PBE predicts that a (100) slab of orthorhombic HfIrSi2 (Pmn21, no. 31) (12.1 Å film) has a density of states within about 0.2 eV of the Fermi level of 0.428 states/eV per atom. PBEsol predicts that orthorhombic MnFe3 (Cmmm, no. 65) has a density of states within about 0.2 eV of the Fermi level of 1.063 states/eV per atom, a mean Fermi velocity of 3.062 10⁵ m/s, a spin polarisation near the Fermi level of 42.08 %, a shear modulus (Hill average) of 106.7 GPa, a Young's modulus (Hill average) of 278.1 GPa and a largest spin moment on one atom of 2.173 μB. vdW-DF2 predicts that the (110) surface of L10 NiFe (P4/mmm) (8.9 Å film) has a density of states within about 0.2 eV of the Fermi level of 0.861 states/eV per atom, a spin polarisation near the Fermi level of -68.92 % and a largest spin moment on one atom of 3.010 μB. LDA predicts that a two-dimensional (2D) nanosheet of tetragonal iron telluride (P4/nmm, no. 129) (3 layers) has a density of states within about 0.2 eV of the Fermi level of 0.643 states/eV per atom, a spin polarisation near the Fermi level of 35.81 % and a largest spin moment on one atom of 2.376 μB. r2SCAN+rVV10 gives a (010) slab of orthorhombic TaVH (Fdd2, no. 43) (6.8 Å film) a density of states within about 0.2 eV of the Fermi level of 0.715 states/eV per atom. PBEsol gives the (111) surface of L12 PdCu3 (Pm-3m) (4.2 Å film) (remark: doubtful) a density of states within about 0.2 eV of the Fermi level of 0.444 states/eV per atom. PBE gives a (100) slab of tetragonal vanadium disulfide (P42/mnm, no. 136) (8.5 Å film) a density of states within about 0.2 eV of the Fermi level of 0.937 states/eV per atom. PBE gives a (10-10) slab of hexagonal vanadium nitride (P63/mmc, no. 194) (9.5 Å film) a density of states within about 0.2 eV of the Fermi level of 0.624 states/eV per atom. PBEsol gives a (100) slab of monoclinic NbMo5 (P2/m, no. 10) (5.5 Å film) a density of states within about 0.2 eV of the Fermi level of 1.195 states/eV per atom. r2SCAN predicts that a (001) thin film of Hf2Au (about 12 Å thick) has a density of states within about 0.2 eV of the Fermi level of 1.370 states/eV per atom. PBE gives tetragonal RhCuAl4 (I422, no. 97) a density of states within about 0.2 eV of the Fermi level of 0.379 states/eV per atom. r2SCAN gives a (001) slab of monoclinic W2Mo5 (C2/m, no. 12) (10.3 Å film) a density of states within about 0.2 eV of the Fermi level of 0.796 states/eV per atom. PBEsol gives a (001) slab of C11b tungsten disilicide (3.9 Å film) a density of states within about 0.2 eV of the Fermi level of 1.149 states/eV per atom. PBE predicts that a (100) slab of tetragonal mercury telluride (I-4m2, no. 119) (5.9 Å film) has a density of states within about 0.2 eV of the Fermi level of 0.389 states/eV per atom. LDA predicts that a (010) slab of orthorhombic AuCuSn8 (C222, no. 21) (18.3 Å film) (remark: doubtful) has a density of states within about 0.2 eV of the Fermi level of 0.507 states/eV per atom. PBE+D3 predicts that MgPb2 (P-6m2) has a density of states within about 0.2 eV of the Fermi level of 0.467 states/eV per atom.